DFT results

Crystal, System, Theory, Remark, Electronic energy of the sixth transition state relative to the separated reactants (Si-N breaks) [kJ/mol]
H2SO4-promoted Si–N hydrolysis of the silicon nitride model cluster SiF3-NHSiH3 in water, "microsolvated by 3 additional H2O, c(preassociated etchant) = 1 mol/L, associative path", ωB97M-V/SMD//B3LYP-D4, "this method missed its lab check; no saddle was found, so a constrained structure stands in for it", -38.6